With r2SCAN, we obtain for Mn$_{2}$Ni$_{4}$InSn (I4$_{1}$/amd, #141) an enthalpy of formation of -0.2 eV atom⁻¹.
With r2SCAN, we obtain for Cd2AsBr (P-4m2) an enthalpy of formation of -0.5 eV atom⁻¹.
Calculations on KNiO$_{2}$ (P4/nmm, #129) with r2SCAN yield an enthalpy of formation of -1.2 eV atom⁻¹.
With r²SCAN+U, we obtain for Ba$_{2}$UHfO$_{6}$ (C2/m, #12) an enthalpy of formation of -3.6 eV atom⁻¹.
Calculations on Sc$_{2}$CF$_{2}$ (P6$_{3}$mc, #186) with r²SCAN+rVV10 yield an enthalpy of formation of -2.7 eV atom⁻¹.
With PBE, we obtain for Os2Si (I4/mmm) an enthalpy of formation of -0.1 eV atom⁻¹.
With PBE, we obtain for U$_{2}$GeN$_{2}$ (I4/mmm, #139) an enthalpy of formation of -1.0 eV atom⁻¹.
With HSE06, we obtain for KYBe2F8 (I-4m2) an enthalpy of formation of -3.6 eV atom⁻¹.